Simulation summary

Cu$_{2}$Se$_{5}$Sr$_{2}$Zr (space group C2/m, no. 12), -1.5% uniaxial strain along [010]
functional: PBEsol
volume: 22.4 Å³/atom

CuGeP$_{2}$ (space group I-42d, no. 122)
functional: r2SCAN
density: 4.432 g/cm³
mean distance to the nearest neighbour: 2.271 Å
lattice constant a: 5.323 Å
lattice constant c: 10.48 Å
mean distance from the Cu site to its 4 nearest neighbours: 2.249 Å